crystal	symmetry	system	theory	remark	result
a-InGaZnO (In:Ga:Zn = 1:1:2)	-	Zn atom (neighbours O at 1.92, 1.93 and 1.96 Å; H at 1.70 Å; nearest metal Zn at 2.79 Å; 1.7 Å from the defect) at an O vacancy holding two H (charge +1; as two H on metals; the missing O was bonded to 1 Ga and 2 Zn; nearest metals Ga at 1.9 Å, Zn at 2.0 Å, Zn at 2.2 Å, Zn at 3.2 Å and Ga at 3.3 Å)	DFT-r2SCAN	a learned potential made the glass; the structure isn't a minimum in HSE06; this form is never the stable one in HSE06	s contribution to the local spin moment in the PAW sphere 0.000 electrons; p spin population ρ_p inside the atom's PAW sphere 0.028 electrons; l = 2 spin population in the atom's PAW augmentation sphere 0.053 electrons
gaseous ReO3H	-	name: hydridotrioxorhenium	ωB97M-V//ωB97X-D3(BJ)	not checked against measurements	vertical ionization energy 12.53 eV; ionization energy (adiabatic, cation rearranged) 9.76 eV; vertical electron affinity (VEA) 1.52 eV; AEA 1.82 eV
otherwise H-passivated Si(110) surface	-	reaction F* + H* → HF(g) (recombinative desorption) at two bonded surface atoms (Ge-F and Ge-H), 1.25 nm² cell	RPBE//r2SCAN+rVV10	not checked against measurements	ΔE_rxn (separated products) 1.30 eV; energy of reaction to the adsorbed products (desorption not included) 1.31 eV; energy required to desorb the gaseous product -0.02 eV
bare Co(0001)	-	surface Co atom (bonded to 9 Co, and to C of the adsorbate; 0.1 Å above the adsorbate-free surface's top heavy atom; one of 5 alike) beside the adsorbed product of the step Ru(dmbd)(CO)3 → Ru(dmbd)(CO)2* + CO* (dmbd = 2,3-dimethylbutadiene), coverage 1.19 per nm²	r2SCAN on r2SCAN+rVV10 geometries	the product may have lower forms	Bader atomic charge q(Co) in the electronic ground state 0.09 e; Bader charge of Co with the core hole (hole charge included) -0.01 e; on-site spin magnetic moment μ_s of Co (ground state, no core hole) 1.60 μ_B; local spin moment of Co in the presence of the core hole 0.33 μ_B; CLS_max − CLS_min for Co 2p3/2 over like atoms (initial state) 0.05 eV
CH3C(CH2)NH2 adsorbed on Ni-terminated δ-Ni2Si(100) (axes b < a < c)	-	-	detailed balance with unit sticking on rev-vdW-DF2	this method missed its lab check on binding energies	log10(k_des/s⁻¹) at 200 °C -1.0; log10(k_des/s⁻¹) at 300 °C 2.3; log10(k_des/s⁻¹) at 400 °C 4.6
the hcp Ru(0001) / D022 Al3Ti(112) junction	-	listed from the bottom up, matched at 13:3 surface cells, strained by up to 2%, each crystal's close-packed rows turned from the last one's by 21°	DFT-PBEsol	the same calculation in r2SCAN missed its lab check; an idealized interface	work of adhesion of Al3Ti on Ru 4.32 J/m²
diamond cubic Si	Fd-3m	vacancy on Si's site, charge +2, no free-carrier scattering, 1e20 defects/cm³	PBEsol (partly with r2SCAN force constants) + T-matrix and Boltzmann transport	the same calculation in r2SCAN missed its lab check on dopants that give free carriers; the change in the bonds probably reaches beyond the atoms calculated; from a small supercell, whose images affect the defect strongly; a lower structure may have been missed; this charge state may not be the stable one; rough, as an atom is too loosely held to be harmonic; sensitive to a small gap between the defect's levels	avg. phonon-defect relaxation rate 1/τ_def (f = 1 THz) 2.9 ns⁻¹; avg. phonon-defect relaxation rate 1/τ_def (f = 1.5 THz) 39 ns⁻¹; avg. phonon-defect relaxation rate 1/τ_def (f = 2 THz) 630 ns⁻¹; avg. phonon-defect relaxation rate 1/τ_def (f = 3 THz) 190 ns⁻¹; avg. phonon-defect relaxation rate 1/τ_def (f = 4 THz) 170 ns⁻¹; avg. phonon-defect relaxation rate 1/τ_def (f = 6 THz) 130 ns⁻¹
the gas-phase reaction Al(C2H5)2(EtCp) → Al(C2H5)2(CH3) + cyclo[C(CH2)CHCHCHCH]	-	-	r2SCAN-D4//PBE0-D3(BJ)	not checked against measurements	enthalpy of reaction at 298 K 159.5 kJ mol⁻¹
AlF(CH3CH(CH2)CH3)3 adsorbed on the Al termination of γ-TiAl(110)	-	-	optB88-vdW//rev-vdW-DF2	the same calculation in rev-vdW-DF2 missed its lab check	ΔE_form (ref. Al(s), CH4(g), HF(g), H2(g)) 4.03 eV
gaseous MnMe2	-	name: dimethylmanganese	ωB97M-V//ωB97X-D3(BJ)	-	anion energy change on optimisation from the neutral molecule's geometry 0.00 eV
wurtzite AlN with La on 8.33% of the cation sites	-	(0001) film at +3% biaxial strain, one quasi-random Al44La4N48 cell, lowest unconstrained path found for polarization reversal in 48 formula units	DFT-r2SCAN	not checked against measurements	polarization reversal barrier 51.5 meV per formula unit
disordered RuO2 on Ru(0001) with an OH density of 3.8 nm⁻² (ruthenium native-oxide model)	-	reaction O-H* + Ru(tmm)(CO)3 → O-Ru(CO)3(tmm·H)* (Ru(tmm)(CO)3 = tricarbonyl(trimethylenemethane)ruthenium) at a full inhibitor layer of butanethiol (bound by BuSH + OH* → C4H9S* + H2O; 3.8 per nm²), less one molecule per cell,, 1.57 nm² cell, gas at 10 Pa	transition-state theory on optB88-vdW//r2SCAN+rVV10	not checked against measurements; a higher saddle may lie on the way; an unconfirmed saddle; its electronic state is in doubt; one patch of a glass that a learned potential made; the product can fall back, so it assumes a further step that takes 1 s; the reference layer relaxed to a lower form; with estimated vibrations	log10 of the site-normalised net rate (s⁻¹) at 150 °C, parallel reactions not considered -23.6; log10 of the site-normalised net rate (s⁻¹) at 250 °C, parallel reactions not considered -21.8; log10 of the site-normalised net rate (s⁻¹) at 350 °C, parallel reactions not considered -20.5
wurtzite AlN with Y on 16.7% of the cation sites, with the dopants filling adjacent basal planes in turn	-	stress-free, Al40Y8N48 cell	DFT (LDA)	-	κ_⊥ (static, perpendicular to c, fixed strain) 9.94; static dielectric tensor component ε_33 at fixed strain 10.57
H_i defect in amorphous In-Ga-Zn oxide, cation ratio In:Ga:Zn = 1:2:1	-	171-atom sample no. 6	HISS + transition-state theory with r2SCAN prefactors	a learned potential made the glass; the activation energy is too high, to judge by measurements	log10 of the effective defect diffusivity in cm²/s at 300 °C, Fermi level at the conduction band minimum, including trapping at charge -1 -13.1; log10 of the effective defect diffusivity in cm²/s at 400 °C, Fermi level at the conduction band minimum, including trapping at charge -1 -11.4
Ru(0001), with a quarter layer of O in hcp hollows (2×2)	-	N atom (bonded to 2 C and Hf, and to Ru of the surface) of intact adsorbed HfCp(NMe2)3, coverage 0.99 per nm²	RPBE ΔSCF on r2SCAN+rVV10 geometries	not checked against measurements	N 1s core-electron binding energy shift (ΔCEBE) from N attached to 2 C and one Hf in gaseous CpHf[N(CH3)2]3, with the surface's pre-adsorption work function φ added 0.20 eV
In-Ga-O in the amorphous phase (In:Ga at. ratio 3:1)	-	O atom (bonded to 2 In and 2 Ga; 3.73 Å from the defect) at interstitial H (charge +1; as a hydroxyl; nearest metals Ga at 2.4 Å, In at 2.5 Å, Ga at 2.5 Å, In at 2.6 Å and In at 3.3 Å)	DFT-r2SCAN	such values missed their lab check; a learned potential made the glass; the sign means little, as η is near 1	¹⁷O C_Q 2.44 MHz; quadrupole asymmetry parameter η 0.98